First-principles data

Compound, Space group, Case, Method, Remark, Electron work function [eV]
Rh5Ge2Si, Pbam, "(100) surface, 10.7 Å film", DFT-PBEsol, -, 4.59
monoclinic TaSnS4, P21/m, "two-dimensional crystal, layer number N = 1", r²SCAN+D3(BJ), -, 5.72
VNi2Al, P4/mmm, "(110) surface, 9.3 Å film", DFT-r2SCAN, "doubtful: the cells may be in different spin or electronic states, so their differences needn't come from the stated change", 4.58
(110)-oriented cubic Ba2PoMnO6 surface, Fm-3m, 8.7 Å thick film, vdW-DF-C09, not the ground state, 3.76